1. PtAu8Zn2 [C2/m]: r²SCAN mean Bader atomic volume of platinum 17.6 Å3, mean Bader atomic volume of gold 17.9 Å3, mean Bader atomic volume of zinc 11.2 Å3
2. In1 Mn3 Pt12 [P4/mmm]: r²SCAN mean Bader atomic volume of manganese 9.6 Å3, mean Bader atomic volume of platinum 16.9 Å3, mean Bader atomic volume of indium 12.6 Å3
3. Al1 C3 Cl6 N3 [P$\bar{1}$]: r²SCAN+rVV10 mean Bader atomic volume of aluminum 4.5 Å3, mean Bader atomic volume of carbon 5.6 Å3, mean Bader atomic volume of nitrogen 14.3 Å3, mean Bader atomic volume of chlorine 31.8 Å3
4. Mg1 S4 Sc1 Zr1 [Imma]: r²SCAN mean Bader atomic volume of magnesium 6.5 Å3, mean Bader atomic volume of scandium 10.3 Å3, mean Bader atomic volume of zirconium 13.3 Å3, mean Bader atomic volume of sulfur 30.3 Å3
5. B1 Rh6 Th2 [Fm$\bar{3}$m]: r²SCAN mean Bader atomic volume of thorium 18.4 Å3, mean Bader atomic volume of rhodium 17.0 Å3, mean Bader atomic volume of boron 6.5 Å3
6. F6 K1 Sc1 Sn1 [P3]: r²SCAN mean Bader atomic volume of potassium 19.4 Å3, mean Bader atomic volume of scandium 8.3 Å3, mean Bader atomic volume of tin 21.6 Å3, mean Bader atomic volume of fluorine 15.7 Å3
7. Ga3 Ir1 Sc2 [Fmmm]: r²SCAN mean Bader atomic volume of scandium 11.0 Å3, mean Bader atomic volume of iridium 26.0 Å3, mean Bader atomic volume of gallium 18.3 Å3
8. Ba1 Ga6 Ni1 [P4/mmm]: r²SCAN mean Bader atomic volume of barium 24.8 Å3, mean Bader atomic volume of nickel 15.3 Å3, mean Bader atomic volume of gallium 18.8 Å3
9. Cr1 O5 P2 Rb1 S2 [C2]: r²SCAN mean Bader atomic volume of rubidium 29.4 Å3, mean Bader atomic volume of chromium 8.6 Å3, mean Bader atomic volume of phosphorus 4.3 Å3, mean Bader atomic volume of oxygen 17.4 Å3, mean Bader atomic volume of sulfur 31.6 Å3
10. Cl6 Cs2 Hg1 Sr1 [Fm$\bar{3}$m]: r²SCAN+rVV10 mean Bader atomic volume of cesium 40.8 Å3, mean Bader atomic volume of strontium 17.7 Å3, mean Bader atomic volume of mercury 18.8 Å3, mean Bader atomic volume of chlorine 34.1 Å3
11. Au2 Hf1 Pt1 [Pmmn]: r²SCAN mean Bader atomic volume of hafnium 12.2 Å3, mean Bader atomic volume of platinum 19.7 Å3, mean Bader atomic volume of gold 18.8 Å3
12. Ag1 Sc1 Se4 Sn1 [Imma]: r²SCAN+rVV10 mean Bader atomic volume of silver 23.5 Å3, mean Bader atomic volume of scandium 10.8 Å3, mean Bader atomic volume of tin 17.3 Å3, mean Bader atomic volume of selenium 31.4 Å3
13. C6H6NO8PrS [P-1]: r²SCAN+rVV10 mean Bader atomic volume of nitrogen 8.7 Å3, mean Bader atomic volume of hydrogen 4.3 Å3, mean Bader atomic volume of praseodymium 16.3 Å3, mean Bader atomic volume of carbon 9.1 Å3, mean Bader atomic volume of oxygen 15.2 Å3, mean Bader atomic volume of sulfur 3.5 Å3
14. Cr3 Cu2 Ni1 Se8 [R$\bar{3}$m]: r²SCAN mean Bader atomic volume of copper 14.9 Å3, mean Bader atomic volume of nickel 11.0 Å3, mean Bader atomic volume of chromium 10.4 Å3, mean Bader atomic volume of selenium 25.2 Å3
15. Ba3CeSn2O9 [P-3m1]: r²SCAN mean Bader atomic volume of barium 23.0 Å3, mean Bader atomic volume of cerium 14.7 Å3, mean Bader atomic volume of tin 9.7 Å3, mean Bader atomic volume of oxygen 13.9 Å3
16. Rb2Gd4Cu4S9 [C2/m]: r²SCAN mean Bader atomic volume of rubidium 25.5 Å3, mean Bader atomic volume of gadolinium 16.4 Å3, mean Bader atomic volume of copper 14.0 Å3, mean Bader atomic volume of sulfur 27.6 Å3